Calculated properties

DFT (r2SCAN) gives Ti3Ge (Pm-3n) a formation energy of -0.4 eV per atom.
DFT (r2SCAN) predicts that monoclinic IrV$_{4}$ (C2/m) has a formation energy of -0.4 eV per atom.
hybrid DFT (HSE06) predicts that cubic InNiPdSc (F$\bar{4}$3m) has a formation energy of -0.7 eV per atom.
SG4 predicts that trigonal RhAgS$_{2}$ (P$\bar{3}$m1) has a formation energy of -0.3 eV per atom.
MACE-MPA-0 (machine-learned potential) gives TiIrCuGa (F-43m) a formation energy of -0.5 eV per atom.
TM predicts that Hf2Zr4B3C (C2) has a formation energy of -0.5 eV per atom.
DFT (LDA) predicts that tetragonal CdHg$_{4}$Te$_{5}$ (I$\bar{4}$m2) has a formation energy of -0.2 eV per atom.
TM gives trigonal VMoAl$_{2}$N$_{4}$ (P3m1) a formation energy of -0.9 eV per atom.
rev-vdW-DF2 predicts that hexagonal AgLi$_{3}$Te (P6$_{3}$/m) (remark: doubtful: it includes the strain energy of another functional's geometry) has a formation energy of -0.5 eV per atom.
DFT (r2SCAN) predicts that monoclinic Zn$_{2}$Ge$_{2}$Bi$_{3}$As (C2) has a formation energy of 0.1 eV per atom.
LAK gives monoclinic TiRb$_{2}$Cl$_{2}$Br$_{4}$ (C2/m) (remark: doubtful: it includes the strain energy of another functional's geometry) a formation energy of -2.0 eV per atom.
LAK predicts that tetragonal SnCd$_{2}$GeAs$_{4}$ (I$\bar{4}$2m) (remark: doubtful: it includes the strain energy of another functional's geometry) has a formation energy of -0.1 eV per atom.
DFT (LDA) predicts that HfRu2Sb2 (I4/mmm) has a formation energy of 0.1 eV per atom.
hybrid DFT (HSE06) predicts that KRbAsOF5 (Imm2) has a formation energy of -2.4 eV per atom.
DFT (r2SCAN) gives rhombohedral Ir$_{2}$Nb$_{3}$Ti$_{3}$ (R32) a formation energy of -0.6 eV per atom.
SCAN predicts that monoclinic Pb$_{3}$Sn$_{3}$Si$_{4}$Ge$_{2}$ (Cm) (remark: doubtful: it includes the strain energy of another functional's geometry) has a formation energy of 0.2 eV per atom.